Compound	Case	Method	Remark	Result
OSG (SiCOH) with one methyl group per three Si atoms (modeled as Si30C10O55H30)	reaction Si-CH3 + H2 → Si-H + CH4 of one molecule with one Si-CH3 bond, one representative site, d(Si–C) = 1.84 Å, attacked Si bound to 3 O + 1 C, leaving C to 3 H + 1 Si, ∠Si–C–X = 111°, 111°, 111°	transition-state theory on r2SCAN+rVV10	not checked against measurements; the glass is a bond-switching model; other bonds change too; may be several orders of magnitude too high; no tunnelling or back reaction	log10 of the rate constant in s⁻¹ (once the molecule is beside the bond, 25 °C) -40.0; log10 of the rate per bond in s⁻¹ (in equilibrium with the gas at 1 bar, 25 °C) -44.0
gas-phase reaction AlH2(CH3) → AlH + CH4	-	transition-state theory on ωB97M-V//PBE0-D3(BJ) with Lindemann falloff	this method missed its lab check on main-group rates	log10 of the rate constant in s⁻¹ (300 °C, in 100 Pa of N2) -15.4
H migration toward the Si-terminated (111) face of CoSi2 from below	the most weakly bound atom of an adsorbed layer of 10.1 H atoms/nm² (5 per cell), with the others left on the surface, from its most stable site up to 2.58 Å deep to that on the surface, no tunneling	rev-vdW-DF2 + harmonic transition-state theory	not checked against measurements; the thin clean slab is slightly more stable with its upper planes slid; rough, as the saddle is mainly a motion of other atoms; the saddle leads to a state with another adatom moved	log10 of the rate constant in s⁻¹ (200 °C) 8.4; log10 of the rate constant in s⁻¹ (300 °C) 9.3; log10 of the rate constant in s⁻¹ (400 °C) 9.8
vitreous Al2O3	reaction Al-O + HBr → Al-Br + H-O of one molecule with one Al-O bond, for one representative 1.74 Å Al–O bond, attacked Al coordinated by 4 O, leaving O by 3 Al, at 114° and 116° to the breaking bond	transition-state theory on r2SCAN+rVV10	not checked against measurements; a learned potential made the glass; other bonds change too; may be several orders of magnitude too high; the search is unsure in glasses with a metal; the highest of 2 saddles; includes the molecule's move from another atom, where it may react more easily; the attacked bond doesn't fully break; a higher saddle may lie on the way; the search may have missed a lower form; no tunnelling or back reaction	log10 of the rate constant in s⁻¹ (once the molecule is beside the bond, 25 °C) -5.0
gas-phase reaction AlH(CH3)F → AlF + CH4	-	transition-state theory on r2SCAN-D4//PBE0-D3(BJ) with Lindemann falloff	the same calculation in ωB97M-V missed its lab check on main-group rates	log10 of the rate constant in s⁻¹ (300 °C, in 100 Pa of N2) -14.9
fluorosilicate glass (SiOF) with 7% F (modelled as Si36F8O68)	reaction Si-F + HCl → Si-Cl + HF of one molecule with one Si-F bond, at one 1.58 Å bond picked as typical, with the attacked Si bonded to F at 1.58, O at 1.60, O at 1.60 and O at 1.63 Å, and the leaving F to 1 Si	transition-state theory on r2SCAN+rVV10	not checked against measurements; the glass is a bond-switching model; may be several orders of magnitude too high; no tunnelling or back reaction	log10 of the rate constant in s⁻¹ (once the molecule is beside the bond, 25 °C) -17.9; log10 of the rate per bond in s⁻¹ (in equilibrium with the gas at 1 bar, 25 °C) -20.9
SiO2 (amorphous, Si:OH = 6:1, model formula Si36O75H6)	reaction Si-O + H2 → Si-H + H-O of one molecule with one Si-O bond, single typical site: bond length 1.62 Å, Si under attack with 4 O neighbors, departing O with 2 Si neighbors and a bond angle of 131°	transition-state theory on r2SCAN+rVV10	not checked against measurements; the glass is a bond-switching model; may be several orders of magnitude too high; no tunnelling or back reaction	log10 of the rate constant in s⁻¹ (once the molecule is beside the bond, 25 °C) -24.3; log10 of the rate per bond in s⁻¹ (in equilibrium with the gas at 1 bar, 25 °C) -39.2
gas-phase reaction Mo(CH2CHCH2)4 → Mo(CH2CHCH2)2(CH2CHCH) + CH3CHCH2	-	transition-state theory on CCSD(T)//PBE0-D3(BJ) with Lindemann falloff	the same calculation in ωB97M-V missed its lab check on main-group rates	log10 of the rate constant in s⁻¹ (300 °C, in 100 Pa of N2) -7.5
outward diffusion of C at the Si-terminated tetragonal WSi2(112) surface	1.2 C atoms/nm², from its most stable site up to 2.15 Å deep to that on the surface	BEEF-vdW + harmonic transition-state theory on rescaled rev-vdW-DF2 geometries and vibrations	not checked against measurements; a lower route may have been missed	log10 of the rate constant in s⁻¹ (200 °C) 9.1; log10 of the rate constant in s⁻¹ (300 °C) 9.9; log10 of the rate constant in s⁻¹ (400 °C) 10.4
P-doped silica glass (PSG, atomic P/Si = 1/8, Si32P4O74 supercell)	reaction P=O + HF → P(F)-OH of one molecule with one P=O bond, at one 1.46 Å bond picked as typical, with the attacked P bonded to 4 O, and the double bond's O to 1 P	transition-state theory on r2SCAN+rVV10	not checked against measurements; the glass is a bond-switching model; may be several orders of magnitude too high; no tunnelling or back reaction	log10 of the rate constant in s⁻¹ (once the molecule is beside the bond, 25 °C) -7.1; log10 of the rate per bond in s⁻¹ (in equilibrium with the gas at 1 bar, 25 °C) -7.1
gas-phase reaction Si3H8 → SiH3SiSiH3 + H2	-	transition-state theory on ωB97M(2)//PBE0-D3(BJ) with Lindemann falloff	the same calculation in ωB97M-V missed its lab check on main-group rates; the saddle lies below the separated products	log10 of the rate constant in s⁻¹ (300 °C, in 100 Pa of N2) -5.1
gas-phase reaction CH3C(CH2)OH → CH2CCH2 + H2O	-	transition-state theory on ωB97M-V//PBE0-D3(BJ) with Lindemann falloff	this method missed its lab check on main-group rates	log10 of the rate constant in s⁻¹ (300 °C, in 100 Pa of N2) -16.3